Calculated properties

crystal	space group	functional	result
InP3O9	Cc	r2SCAN + spin-orbit coupling	VB spin splitting 0.00 meV; SOC-induced conduction-band spin splitting 0.00 meV
orthorhombic NaCdAsO4	No. 62	r2SCAN + spin-orbit coupling	VB spin splitting 0.00 meV; VB spin-splitting coefficient α 0.00 eV Å; SOC-induced conduction-band spin splitting 0.00 meV; k-linear conduction-band spin-splitting coefficient 0.00 eV Å
orthorhombic K2BeSiSe4	No. 70	r2SCAN + spin-orbit coupling	VB spin splitting 0.00 meV; VB spin-splitting coefficient α 0.00 eV Å; SOC-induced conduction-band spin splitting 0.00 meV; k-linear conduction-band spin-splitting coefficient 0.00 eV Å
LiThAsO	P4/nmm	r2SCAN + spin-orbit coupling	VB spin splitting 0.00 meV; VB spin-splitting coefficient α 0.00 eV Å; SOC-induced conduction-band spin splitting 0.00 meV; k-linear conduction-band spin-splitting coefficient 0.00 eV Å